formula	space group	case	theory	remark	result
Co2HfSi2	I4/mmm	+2% biaxial strain in the (110) plane, other dimensions held	HSE06	-	density of states within about 0.2 eV of the Fermi level 0.295 states/eV per atom; energy relative to the unstrained cell 15.91 meV/atom; mean in-plane stress, positive in tension 9.412 GPa
Pb₂AlTaO₆	Fm3̄m	ε_biax = -1% in the (001) plane	WC	-	calculated smallest direct gap 2.537 eV
Al3PAs2	I-4m2	+1.6% biaxial strain in the (110) plane, other dimensions held	HSE06	-	calculated band gap 2.08 eV
PtFe₂Pd	P4/mmm	-	WC	-	density of states within about 0.4 eV of the Fermi level 0.784 states/eV per atom; spin polarisation near the Fermi level -49.56 %; largest spin moment on one atom 2.885 μB
ZrWS₃Te	P3m1	-	optB88-vdW	-	lowest optical phonon at the zone centre (negative if imaginary) 20.07 cm⁻¹
ZrSSe	Pnma	-	MS1	-	calculated smallest direct gap 1.189 eV
Ga₄As₃Sb	I4̄2m	-	r²SCAN	-	formation energy -0.38 eV per atom
Zr2SnPtSe8	P3m1	+2% biaxial strain in the (0001) plane	r2SCAN+D3(BJ)	-	energy relative to the unstrained cell 8.739 meV/atom; mean in-plane stress, positive in tension 2.759 GPa
Hf₂ZrRh	P4/mmm	uniaxial ε_[110] = +1.6%, ε⊥ = 0	PET-MAD-S 1.6 (machine-learned potential)	without LO-TO splitting	highest zone-center phonon frequency 150 cm⁻¹
Ti₂VMoSi₄	Pmm2	-	PBEsol	-	resistivity at 300 K 23.8 μΩ cm
Al₂STeSe	Cc	-	r²SCAN	doubtful	mean electron effective mass 0.37 electron masses
Sc₂Ag₃	I4/mmm	under an applied pressure of 5 GPa	r²SCAN	-	lattice constant a 3.441 Å; lattice constant c 15.42 Å; density 7.525 g/cm³; mean distance to the nearest neighbour 2.863 Å; shortest distance from Sc to its first shell of neighbours 2.851 Å; longest distance from Sc to its first shell of neighbours 3.441 Å